DFT results

## KMnBr3 in Pnma
r2SCAN+U+rVV10 results
vibrational contribution to the free energy at 50 K: 19 meV atom⁻¹
vibrational contribution to the free energy at 100 K: 12 meV atom⁻¹
vibrational contribution to the free energy at 200 K: -16 meV atom⁻¹
vibrational contribution to the free energy at 298 K: -56 meV atom⁻¹
vibrational contribution to the free energy at 600 K: -222 meV atom⁻¹
vibrational contribution to the free energy at 1000 K: -502 meV atom⁻¹

## LaNi2P2 in I4/mmm
DFT-r2SCAN results
plasma frequency ω_p: 4.5 eV
root mean square electron velocity on the Fermi surface: 0.45 ×10⁶ m/s
ħω_ln: 14 meV
coupling-weighted RMS phonon energy: 20 meV
product λ⟨ω²⟩ of electron-phonon coupling strength and mean-square phonon energy: 290 meV²
phonon energy at which the cumulative electron-phonon coupling λ(ω) reaches half its total: 13 meV

## Zn2CrN3 in Cmc21, 300 K
DFT-r2SCAN results
heat-carrier mean free path (median): 220 nm
median group velocity of heat-carrying phonons: 3.2 km s⁻¹
median phonon scattering time for heat-carrying modes: 56 ps

## CuAuTeSe3 in P21/m, hole carriers
HSE06 with spin–orbit coupling results
max. power factor/τ (Seebeck magnitude ≥ 100 μV/K, T = 600 K): 12 ×10¹⁰ W/(m K² s)